When CaGe<sub>2</sub>SiS<sub>5</sub> [Cm, #8] is calculated with PBE, the hole effective mass m<sub>h</sub>* harmonically averaged over directions is 0.455 m₀. We ran RPBE on Ga3AlN4 [Pm] (-1% biaxial strain in the (001) plane) and found that its hole effective mass m<sub>h</sub>* harmonically averaged over directions is 0.564 m₀. When ScNbO<sub>4</sub> [P-4m2, #115] is calculated with LAK, the hole effective mass m<sub>h</sub>* harmonically averaged over directions is 1.401 m₀. When Al<sub>12</sub>As<sub>9</sub>SbP<sub>2</sub> [Pm, #6] (-1.2% biaxial strain in the (010) plane) is calculated with PBE, the hole effective mass m<sub>h</sub>* harmonically averaged over directions is 0.259 m₀, the strain energy E<sub>s</sub> is 3.065 meV/atom and the mean in-plane stress σ<sub>∥</sub> (positive = tensile) is -1.754 GPa.